Compound; Space group; System; Method; Result
Mn2TlS4; P2/m; -; r2SCAN, harmonic; "lowest optical phonon at Γ (negative if imaginary) by r2SCAN 33 cm⁻¹; highest phonon at Γ without the LO shift by r2SCAN 343 cm⁻¹; lowest phonon among the waves that double the cell (negative if imaginary) by r2SCAN 15 cm⁻¹; most imaginary phonon (negative, or 0 if there is none) by r2SCAN 0 cm⁻¹; top of the phonon spectrum by r2SCAN 350 cm⁻¹; mean phonon frequency by r2SCAN 179 cm⁻¹"
Mo2Ta2C3(0 0 1); C2/m; -; r²SCAN; work function 3.88 eV
LaY3S6; P21/m; -; r2SCAN+rVV10; formation energy -2.47 eV per atom
ZnBa3O4; R-3c; temperature: 300; HSE; "lattice thermal conductivity in its best direction at 300 K by the Boltzmann equation in HSE06 1.61 W/(m K); mean lattice thermal conductivity with one isotope of each element at 300 K by the Boltzmann equation in HSE06 1.57 W/(m K); share of the heat-carrying phonons' scattering that is by four-phonon collisions at 300 K by the Boltzmann equation in HSE06 14.0 %; free path beyond which half of the heat is carried at 300 K by the Boltzmann equation in HSE06 8.4 nm; lattice thermal conductivity along a at 300 K by the Boltzmann equation in HSE06 1.55 W/(m K); lattice thermal conductivity along b at 300 K by the Boltzmann equation in HSE06 1.55 W/(m K)"